First-principles data

rock-salt LaSe in Fm-3m, cubic | r2SCAN | DOS near EF (about ±0.2 eV): 0.596 states/eV per atom | mean Fermi velocity ⟨vF⟩: 6.961 10⁵ m/s
MnS2 in Pa-3, cubic, (001) surface plane, 10.9 Å thick film | PBEsol | mean nearest-neighbour (NN) spacing: 2.225 angstrom | film thickness measured between the outermost atomic centers: 9.740 angstrom | minimum nearest-neighbour distance: 2.215 angstrom
ordered Sn0.75Ge0.25O2 in Cmmm, orthorhombic | HSE06 | computed maximum bandgap in the neighbourhood of the Fermi energy: 2.660 eV | computed energy gap between occupied and unoccupied states: 2.660 eV
TaMo4 in R-3m, rhombohedral, (0001) surface plane, 13.7 Å thick film | PET-OMat-S (machine-learned potential) | surface energy σ: 2.86 J/m2